Simulation summary

- Ir3 La2 P4 Zn1 in P-4m2, No. 115: r²SCAN mean Bader charge on lanthanum atoms 1.59 e, mean Bader charge on iridium atoms -0.68 e, mean Bader charge on zinc atoms 0.53 e, mean Bader charge on phosphorus atoms -0.42 e
- Ni2 Pd1 Sn1 in Fm-3m, No. 225: r²SCAN formation energy -0.18 eV atom⁻¹
- MoCoB3 in Cmcm: r²SCAN bulk elastic modulus 321 GPa
- C12H16AuNS in P-1, No. 2: r2SCAN+rVV10 single-crystal elastic constant C24 0.5 GPa, single-crystal elastic constant C25 -2.3 GPa, single-crystal elastic constant C26 2.6 GPa, single-crystal elastic constant C34 -0.9 GPa, single-crystal elastic constant C35 9.4 GPa, single-crystal elastic constant C36 0.0 GPa
- Cu3 F12 Li1 Rb2 in R-3m, No. 166: r²SCAN calculated smallest direct band-gap energy Eg,dir 1.01 eV
- B1 Co3 Mn1 Y1 in P6/mmm, No. 191: r²SCAN number of electrons in occupied 2p states per B atom 2.8, occupied B 2p band center relative to the Fermi level -4.07 eV
- PuRuB2 in Pnma: r²SCAN number of electrons in occupied 2p states per B atom 2.3, occupied B 2p band center relative to the Fermi level -4.02 eV
- Fe1 Mg1 Zr2 in P4/mmm, No. 123: r²SCAN average volume per atom 19.7 Å³ per atom
- Bi2 N1 Sr4 in Cmmm, No. 65: r2SCAN+rVV10 average volume per atom 30.5 Å³ per atom
- SrRuSi in P4/nmm: r²SCAN Sr 4d partial density of states at the Fermi level per eV per Sr atom 0.22, Ru 4d partial density of states at the Fermi level per eV per Ru atom 0.31, Si 3p partial density of states at the Fermi level per eV per Si atom 0.22
- K2Ag2NpTe4 in C2/m: r2SCAN+rVV10 valence-band separation Ev1 − Ev2 within the VBM spin channel 0.41 eV
- MgMn5Cr(PO4)6 in P1: r2SCAN+U average volume per atom 12.1 Å³ per atom
- Co1 Ge1 Ta1 in Pnma, No. 62: r²SCAN formation energy -0.36 eV atom⁻¹
- Pd8 Pt2 Te1 in C2/m, No. 12: r²SCAN minimum Pd–Pd interatomic distance 2.74 Å, distance between the nearest palladium and platinum atoms 2.75 Å, distance between the nearest palladium and tellurium atoms 2.79 Å
- BaGaB4O8(OH)·H2O in P-1, No. 2: r²SCAN single-crystal elastic constant C45 3.1 GPa, single-crystal elastic constant C46 -0.9 GPa, single-crystal elastic constant C56 -2.5 GPa
- Na3Li2IO6 in C2/m: r2SCAN shifted to the HSE06 gap real part of the refractive index for E ∥ a at 589 nm 1.67, refractive index at 589 nm for light polarized along b 1.69, refractive index along c* at a wavelength of 589 nm 1.70
- C18H12N2O2 in P-1, No. 2: r2SCAN+rVV10 average volume per atom 9.4 Å³ per atom
- RhSbSe in Pca21: r²SCAN average Bader volume of Rh 17.7 Å³, average Bader volume of Sb 21.0 Å³, average Bader volume of Se 21.5 Å³
- Pd1 S1 Sc3 in Cmcm, No. 63: r²SCAN 400–700 nm absorption cross section per volume of a sphere in water in the small-particle limit 22 μm²/μm³, 700–1350 nm absorption cross section per volume of a sphere in water in the small-particle limit 6.5 μm²/μm³
- Ba2Mg12In5 in R-3m: r²SCAN 400–700 nm absorption cross section per volume of a sphere in water in the small-particle limit 12 μm²/μm³, 700–1350 nm absorption cross section per volume of a sphere in water in the small-particle limit 2.9 μm²/μm³
- Ir1 La1 Pt1 Si2 in P4/nmm, No. 129: r²SCAN formation energy -1.19 eV atom⁻¹
- Cs1 Ir1 O6 Pa1 in Imma, No. 74, 193Ir Mössbauer effect: r²SCAN Ir isomer shift relative to Ir metal 0.84 mm/s
- Bi2 Ca1 Pd2 in P21/m, No. 11: r²SCAN density of states at the Fermi energy including spin-orbit interaction 0.44 per eV per atom
- Dy1 Fe4 Ge2 in P42/mnm, No. 136: r²SCAN number of electrons in occupied 5d states per Dy atom 2.4, occupied Dy 5d band center relative to the Fermi level -2.47 eV, number of electrons in occupied 3d states per Fe atom 6.7, occupied Fe 3d band center relative to the Fermi level -2.70 eV, number of electrons in occupied 4s states per Ge atom 1.4, occupied Ge 4s band center relative to the Fermi level -9.44 eV
- Y4GeAsTe2 in P2/m: r2SCAN+rVV10 shear modulus 46.8 GPa, Young's modulus of elasticity 115 GPa, Poisson ratio 0.23, ρ 5.83 g/cm³, inverse volume compressibility 71.2 GPa, universal anisotropy index (5G_V/GR + KV/KR − 6) 0.76
- NpHBr2 in P63/mmc: r2SCAN+rVV10 formation energy -1.50 eV atom⁻¹
- Tb3Co11B4 in P6/mmm: r²SCAN mean Bader charge on terbium atoms 1.50 e, mean Bader charge on cobalt atoms -0.23 e, mean Bader charge on boron atoms -0.50 e
- Al1 Co1 Ti1 in Pnma, No. 62: r²SCAN 400–700 nm absorption cross section per volume of a sphere in water in the small-particle limit 13 μm²/μm³, 700–1350 nm absorption cross section per volume of a sphere in water in the small-particle limit 3.8 μm²/μm³
- Ag1 Cs2 Mn1 S4 in Fddd, No. 70: r2SCAN+rVV10 total magnetic moment per atom 0.00 μB per atom
- P4 Sc3 Zr1 in Cmmm, No. 65: r²SCAN shear modulus 78.0 GPa, Young's modulus of elasticity 190 GPa, Poisson ratio 0.22, ρ 3.89 g/cm³, inverse volume compressibility 113 GPa, universal anisotropy index (5G_V/GR + KV/KR − 6) 0.37
- Sc2Rh3Al in P4/mmm: r²SCAN average volume per atom 15.4 Å³ per atom
- Al1 Au1 Cu2 Zn1 in P21/m, No. 11: r²SCAN average volume per atom 15.0 Å³ per atom